{"formula": "bare (100)-oriented silicon surface with asymmetric dimers in a primitive (2×2) pattern", "case": "surface Si atom (bonded to 3 Si, and to N of the adsorbate; 0.4 Å below the adsorbate-free surface's top heavy atom) beside reacted SiH3(NiPr2) (split into C6H16NSi (on Si) and H (on Si)), surface concentration Γ = 0.85 nm⁻²", "xc": "r2SCAN+rVV10", "remark": "other products may be lower", "shortest bond length Si-Si [Å]": 2.35, "longest bond length Si-Si [Å]": 2.39, "bond length Si-N (to the adsorbate) [Å]": 2.00}
{"formula": "bare C54-TiSi2(001)", "case": "surface Si atom (bonded to 3 Si and 4 Ti, and to C of the adsorbate; 0.1 Å above the adsorbate-free surface's top heavy atom; one of 2 alike) beside intact adsorbed C2H4, coverage 0.64 per nm²", "xc": "r2SCAN+rVV10", "remark": "the thin slab distorts; the surface is metastable, as it has a lower form", "shortest bond length Si-Si [Å]": 2.54, "longest bond length Si-Si [Å]": 2.58, "shortest bond length Si-Ti [Å]": 2.65, "longest bond length Si-Ti [Å]": 3.05, "bond length Si-C (to the adsorbate) [Å]": 1.96}